DFT results

Calculations on the carbon–zirconium complex (C(N)–Zr(Al)) in AlN (charge +1, spin 1/2, about C3v symmetry, nucleus: Al with 4 N at 1.88 to 1.96 Å, 7.04 Å from the atom with the most spin) with DD-PBE0 on HSE06 geometries yield a quadrupole coupling eQVzz/h of ²⁷Al of 5.46 MHz and a net spin on the atom (in its Voronoi cell) of 0.001 electrons.